hexagonal WSe$_{2}$ (2H, P63/mmc) with 12.5% Re occupancy of the W site (2.0×10²¹ Re atoms/cm³), bulk layered crystal, periodic array of neutral dopants, at the undoped r2SCAN+rVV10 lattice, site symmetry mm2
functional: r²SCAN+rVV10
remark: not checked against measurements; another form is close in energy, and other methods may prefer it
Δc/c upon cell relaxation: 0.077 %
lattice strain perpendicular to the c axis upon cell relaxation: -0.162 %
ratio of linear lattice strain to dopant concentration, ε/N: -0.41 Å³
calculated ΔE$_{g}$ from dopant-induced strain only: 0.005 eV